trigonal W3NbS5Se3 (space group P3m1), Nb_{W}^{0} (site 3 of 3), calculated in a cell of 36 atoms | LDA | density of states N(E) averaged over approximately E_F ± 0.4 eV: 0.312 states/eV per atom
cubic Rh7Mo (space group Fm-3m), Mo_{Rh}^{0} (next to 2 Mo and 10 Rh), calculated in a cell of 32 atoms | HSE06 | density of states N(E) averaged over approximately E_F ± 0.4 eV: 0.741 states/eV per atom
α-Sn, Fe_{Sn}, x_Fe = 12.5% | HSEsol | density of states N(E) averaged over approximately E_F ± 0.4 eV: 0.294 states/eV per atom | spin polarisation in the vicinity of the Fermi level: 40.32 % | total magnetization of the cell: 3.998 Bohr magnetons | maximum spin magnetic moment on a single atom: 3.607 Bohr magnetons
RuIn2 (space group P4/mmm), Mg substituting for In, 1 in 16 | HSE06 | density of states N(E) averaged over approximately E_F ± 0.4 eV: 0.346 states/eV per atom
Au12AgZn3 (space group P4/mmm), neutral Zn-on-Au antisite (site 5 of 5), 32-atom cell | r2SCAN+SOC | density of states N(E) averaged over approximately E_F ± 0.4 eV: 0.292 states/eV per atom
BaYMn4P4 (space group P4/mmm), neutral P vacancy (4-fold site), 40-atom cell | HSEsol | density of states N(E) averaged over approximately E_F ± 0.4 eV: 0.377 states/eV per atom | spin polarisation in the vicinity of the Fermi level: -24.63 % | total magnetization of the cell: 57.2 Bohr magnetons | maximum spin magnetic moment on a single atom: 3.789 Bohr magnetons
Ni3AgAl2 (space group P4/mmm) | PBEsol | density of states N(E) averaged over approximately E_F ± 0.4 eV: 0.479 states/eV per atom | Hill-averaged shear modulus G_H: 64.34 GPa | modulus of elasticity (Hill average): 171.0 GPa | c11: 213.0 GPa | c12: 137.7 GPa | c13: 150.2 GPa
monoclinic Zr8C3N5 (space group Cm), V_{N}^{0} (site 4 of 5), calculated in a cell of 48 atoms | r2SCAN+rVV10 (remark: doubtful) | density of states N(E) averaged over approximately E_F ± 0.4 eV: 0.251 states/eV per atom
trigonal NbTa4VC6 (space group P-3m1) | HISS | density of states N(E) averaged over approximately E_F ± 0.4 eV: 0.264 states/eV per atom
monoclinic V2Zr3C5 (space group C2/m), N_{C} (next to 3 V and 3 Zr), 1 out of 15 | HISS (remark: doubtful: the cell isn't fully relaxed) | density of states N(E) averaged over approximately E_F ± 0.4 eV: 0.193 states/eV per atom
monoclinic NiPdFe3Mn (space group Pm) | LDA | density of states N(E) averaged over approximately E_F ± 0.4 eV: 1.216 states/eV per atom | spin polarisation in the vicinity of the Fermi level: -31.31 %
hexagonal Ni2PdCo3 (space group P-6m2) | PBEsol | density of states N(E) averaged over approximately E_F ± 0.4 eV: 1.121 states/eV per atom | spin polarisation in the vicinity of the Fermi level: -68.62 % | maximum spin magnetic moment on a single atom: 1.790 Bohr magnetons
CaRu2BSnSi (space group P4mm) | r²SCAN | density of states N(E) averaged over approximately E_F ± 0.4 eV: 0.272 states/eV per atom | energy of mixing ΔE_mix (reference states: CaRu2BSi2 and CaRu2BSn2, both in space group P4/mmm): -31.31 meV per atom
trigonal Ta2TiK3O9 (space group P-3m1), O_{i}^{0}, calculated in a cell of 30 atoms | r²SCAN | density of states N(E) averaged over approximately E_F ± 0.4 eV: 0.230 states/eV per atom
hexagonal V5P3 (space group P63/mcm) | HSE03+SOC | density of states N(E) averaged over approximately E_F ± 0.4 eV: 0.643 states/eV per atom
orthorhombic InTl2Hg3Y3Mg3 (space group Imm2) | LDA | density of states N(E) averaged over approximately E_F ± 0.4 eV: 0.329 states/eV per atom
orthorhombic NiPt2Fe5 (space group Pbam) | HSE06 | density of states N(E) averaged over approximately E_F ± 0.4 eV: 0.286 states/eV per atom | spin polarisation in the vicinity of the Fermi level: -41.22 % | maximum spin magnetic moment on a single atom: 3.366 Bohr magnetons
hexagonal Zn6Au4Sr (space group P-6m2), Cd_{Au} (9-fold site), x_Cd = 25% | MS-B86bl | density of states N(E) averaged over approximately E_F ± 0.4 eV: 0.342 states/eV per atom
TiTaRuCo (space group Pmmm), Mn substituting for Ta, 1 in 8 | PBEsol | density of states N(E) averaged over approximately E_F ± 0.4 eV: 0.806 states/eV per atom | spin polarisation in the vicinity of the Fermi level: 11.58 % | total magnetization of the cell: 14.47 Bohr magnetons | maximum spin magnetic moment on a single atom: 3.455 Bohr magnetons
tetragonal AlZr2Mg (space group P4/mmm), Ar_{i}^{0}, calculated in a cell of 36 atoms | r2SCAN+SOC | density of states N(E) averaged over approximately E_F ± 0.4 eV: 0.704 states/eV per atom
Ni3Sn2 (space group C2/m), As substituting for Sn (6-fold site), 1 in 12 | r²SCAN | density of states N(E) averaged over approximately E_F ± 0.4 eV: 0.546 states/eV per atom
trigonal Pd2Si (space group P31m), Cu_{Pd} (4-fold site), 1 out of 18 | LDA | density of states N(E) averaged over approximately E_F ± 0.4 eV: 0.187 states/eV per atom
rhombohedral Hf2Be17 (space group R-3m), Ta_{Hf}, 1 out of 4 | HLE17 | density of states N(E) averaged over approximately E_F ± 0.4 eV: 0.169 states/eV per atom
monoclinic Ge5Se6 (space group C2/m) | PBEsol | density of states N(E) averaged over approximately E_F ± 0.4 eV: 0.412 states/eV per atom
1T'-MoTe2 | mTASK | density of states N(E) averaged over approximately E_F ± 0.4 eV: 0.241 states/eV per atom
tetragonal Rh14FeMo (space group P4/mmm), Fe_{Rh}^{0} (site 4 of 5), calculated in a cell of 32 atoms | LDA | density of states N(E) averaged over approximately E_F ± 0.4 eV: 1.266 states/eV per atom | spin polarisation in the vicinity of the Fermi level: 2.11 % | maximum spin magnetic moment on a single atom: 2.775 Bohr magnetons
rhombohedral Al2BiTiO6 (space group R3), Hf_{Ti}, 1 out of 4 | HSE06 | density of states N(E) averaged over approximately E_F ± 0.4 eV: 0.006 states/eV per atom | total magnetization of the cell: 4 Bohr magnetons | maximum spin magnetic moment on a single atom: 0.782 Bohr magnetons
HfAs (space group R3m), neutral Hf vacancy (site 1 of 2), 28-atom cell | PBEsol | density of states N(E) averaged over approximately E_F ± 0.4 eV: 0.385 states/eV per atom
hexagonal AlZr4N3 (space group P63/mmc), V_{N}^{0} (site 1 of 2), calculated in a cell of 48 atoms | PBEsol | density of states N(E) averaged over approximately E_F ± 0.4 eV: 0.302 states/eV per atom
Sc2SbTe (space group P4/mmm), P substituting for Te, 1 in 8 | r2SCAN+SOC | density of states N(E) averaged over approximately E_F ± 0.4 eV: 0.445 states/eV per atom
CuZn8 (space group I4/mmm), In substituting for Zn (next to 2 Cu and 10 Zn), 1 in 24 | LDA | density of states N(E) averaged over approximately E_F ± 0.4 eV: 0.311 states/eV per atom
cubic Ni4Ca3Si4 (space group I-43m), V_{Ca}^{0}, calculated in a cell of 33 atoms | HSE06 | density of states N(E) averaged over approximately E_F ± 0.4 eV: 0.411 states/eV per atom